{"formula": "L12 FePd3", "xc": "DFT-PBEsol", "average DOS within approximately ±0.4 eV of the Fermi level [states/eV per atom]": 1.029, "DOS spin polarization near EF [%]": -49.33, "largest atomic spin magnetic moment [μ_B]": 3.329, "experiment": "ordered moment 3 μB (Cu3Au (L1_2) type, ordered, for Fe, extrapolated to 0 K, neutron diffraction and magnetization)"}
{"formula": "ordered Sc0.5In0.5N", "sg": "P4mm", "case": "neutral In-site vacancy (site 2 of 3), 48-atom cell, from the pure elements", "xc": "DFT (r2SCAN)", "remark": "doubtful: a missing or small moment may come from starting with too little spin, or none", "defect formation energy [eV]": 4.91}